Calculated properties

Si₃Ge–a-Ta₀.₈B₀.₂O₂.₃ interface
functional: dielectric-dependent PBE0
remark: a learned potential made the glass; this method failed its lab check
calculated band-gap energy of the gate insulator: 5.848 eV

amorphous Si2Y2O7 on 4H-SiC
functional: dielectric-dependent PBE0
remark: a learned potential made the glass
calculated band-gap energy of the gate insulator: 7.294 eV

4H-SiC–a-La₀.₅Ta₀.₅O₁.₂₂N₀.₅₂ interface
functional: dielectric-dependent PBE0
remark: a learned potential made the glass
calculated band-gap energy of the gate insulator: 4.250 eV

4H-SiC–a-Y₀.₈Ga₀.₂O₀.₉₁N₀.₃₉ interface
functional: dielectric-dependent PBE0
remark: a learned potential made the glass
calculated band-gap energy of the gate insulator: 3.804 eV